Simulation summary

According to r2SCAN, intrinsic part, bands filled at 300 K, Bi₂Nb₆O in P-4m2, No. 115 has an intrinsic spin Hall conductivity calculated with r²SCAN of -261 ħ/e S/cm and a SHC for spin along the spin-current direction (r2SCAN) of 217 ħ/e S/cm. According to r2SCAN, intrinsic part, bands filled at 300 K, GeSbTa in P4/nmm, No. 129 has an intrinsic spin Hall conductivity calculated with r²SCAN of -236 ħ/e S/cm and a SHC for spin along the spin-current direction (r2SCAN) of 5 ħ/e S/cm. According to r2SCAN, intrinsic part, bands filled at 300 K, In4Bi3 in I-43d has an intrinsic spin Hall conductivity calculated with r²SCAN of 1219 ħ/e S/cm and a SHC for spin along the spin-current direction (r2SCAN) of 0 ħ/e S/cm. According to r2SCAN, intrinsic part, bands filled at 300 K, PaTiU in P-6m2, No. 187 has an intrinsic spin Hall conductivity calculated with r²SCAN of 97 ħ/e S/cm and a SHC for spin along the spin-current direction (r2SCAN) of 347 ħ/e S/cm.